{"formula": "free pair of neutral zirconium and platinum atoms", "case": "zero of energy at infinitely separated atoms, lowest electronic state obtained", "xc": "scalar-relativistic PBE0", "remark": "not checked against measurements; lacks spin-orbit coupling, which matters here", "interatomic potential energy U(r) at r = 1.1 Å [eV]": 144.6, "interatomic potential energy U(r) at r = 1.2 Å [eV]": 88.24, "interatomic potential energy U(r) at r = 1.3 Å [eV]": 53.36, "interatomic potential energy U(r) at r = 1.4 Å [eV]": 31.32, "interatomic potential energy U(r) at r = 1.5 Å [eV]": 17.17, "interatomic potential energy U(r) at r = 1.6 Å [eV]": 8.258}
{"formula": "gaseous Y(EtCp)", "case": "name: (ethylcyclopentadienyl)yttrium", "xc": "ωB97X-D3(BJ)", "remark": "a ground state's spin is unsure", "shortest centre–ligand Y–C bond distance [angstrom]": 2.598, "max. central atom-ligand distance d(Y-C) [angstrom]": 2.607}
{"formula": "HCHO on the silicon-terminated (021) surface of C49-phase TiSi2 (lattice parameters a < c < b)", "xc": "r2SCAN+rVV10//rev-vdW-DF2", "remark": "the same calculation in rev-vdW-DF2 missed its lab check on binding energies; the surface itself rearranges", "harmonic Gibbs free energy of adsorption at 10 Pa and 200 °C [eV]": -0.76, "harmonic Gibbs free energy of adsorption at 10 Pa and 300 °C [eV]": -0.50, "harmonic Gibbs free energy of adsorption at 10 Pa and 400 °C [eV]": -0.23}
{"formula": "the reaction Pt(CH3)2(Cp)* → Pt(CH3)(Cp)* + CH3* on Si-terminated PtSi(011) (axes b < a < c)", "xc": "optB88-vdW//rev-vdW-DF2", "remark": "the same calculation in rev-vdW-DF2 missed its lab check; the barrier may be far too high, as the path may not begin at the reactant's lowest pose", "transition-state energy relative to the adsorbed reactant [eV]": 0.77}
{"formula": "Al3Y", "sg": "P63/mmc", "case": "Cl on Al's site", "xc": "r²SCAN", "remark": "not checked against measurements", "E_f − E_f,min for Cl sites, Al-rich limit bounded by zero native defect formation energy [eV]": 0.29, "E_f − E_f,min for Cl sites, Y-rich limit bounded by zero native defect formation energy [eV]": 0.00, "formation energy relative to the most stable Cl site, at the midpoint of the chemical potential range [eV]": 0.00}
{"formula": "oxidation of the Si-Si bond in the silicon cluster model Si(OH)3-SiH3 by H2O2 in aqueous solution", "case": "microsolvated by 3 additional H2O, c(etchant) = 1 mol/L, oxidation in multiple steps", "xc": "ωB97M-V/C-PCM//B3LYP-D4", "remark": "this method missed its lab check; in ωB97M-V/SMD it lies below a neighboring minimum, so is no barrier from that side", "ΔG‡(TS1) vs. separated reactants (Si–O formation + H transfer, 25 °C) [kJ/mol]": 71.9, "Gibbs free energy of the second transition state (H transfer) relative to the separated reactants at 25 °C [kJ/mol]": 65.2}
{"formula": "C2H4NO2⁻ binding to [Ni(C2H4NO2)(H2O)4]⁺ in water to give [Ni(C2H4NO2)2(H2O)2] with release of 2 H2O", "case": "ligand, in any protonation state: glycinate", "xc": "r2SCAN-D4/SMD//B3LYP-D4 with 12 explicit outer waters", "remark": "the same calculation in ωB97M-V/SMD missed its lab check; the method's mean absolute error on like measurements is 1.9 log units", "log K for binding at 25 °C": 3.6}
{"formula": "CH3NC(CH3)NC(ads) on Ni(111)", "xc": "RPBE//rev-vdW-DF2", "remark": "the same calculation in rev-vdW-DF2 missed its lab check", "formation energy relative to CH4(g), NH3(g) and H2(g) [eV]": 6.04}